{"formula": "a Se vacancy near the interface of amorphous Al2O3 on monolayer WSe2", "case": "1.6 Å into the monolayer WSe2 from interface 1, at a site bonded to 3 W", "xc": "HISS", "remark": "one site in one model; one charge is only metastable; includes a wider rearrangement of the stack; the same calculation in HSE06 missed its lab check", "transition level above valence band of monolayer WSe2 (-1/-2) [eV]": 1.93}